Calculated properties

[RPBE] diffusion of the pair of substitutional Cl and a vacancy on Al sites in bulk θ-CuAl2 (remark: the same calculation in r2SCAN missed its lab check): migration barrier = 1.10 eV
[RPBE] diffusion of the pair of substitutional As and a vacancy on Si sites along the (103)[010] symmetric tilt grain boundary in C11b WSi2 (remark: not checked against measurements): migration barrier (along [010]) = 1.57 eV, migration barrier (along [-301]) = 2.01 eV, migration barrier in the easiest direction minus the bulk's = 0.65 eV, migration barrier in the easiest direction minus the bulk's, plus the segregation energy = -0.38 eV
[RPBE on r²SCAN geometries] TaN in P-6m2, Sn migration by the vacancy mechanism, on N's site, paired with a vacancy of N (remark: not checked against measurements; a structure wasn't relaxed in its final electronic state; activation energies built on it missed their lab check): migration barrier (within the (001) plane) = 4.19 eV, upper bound on the migration barrier (in all three dimensions) = 5.62 eV, top of the highest hop in which the guest moves (above the lowest guest-vacancy pair) = 3.46 eV